Calculated properties

Calculations on tetragonal ZrTa3Cr8 (P-4m2, tetragonal) with r²SCAN yield a density of 10.41 g/cm³, a mean distance to the nearest neighbour of 2.577 Å, a lattice constant a of 4.910 Å, a lattice constant c of 6.946 Å and a mean distance from the Zr site to its 16 nearest neighbours of 2.923 Å.
Calculations on tetragonal Rh2ZnGe (P4/mmm, tetragonal) with r²SCAN yield a density of 10.52 g/cm³, a mean distance to the nearest neighbour of 2.585 Å, a lattice constant a of 3.004 Å, a lattice constant c of 6.014 Å and a mean distance from the Ge site to its 8 nearest neighbours of 2.568 Å.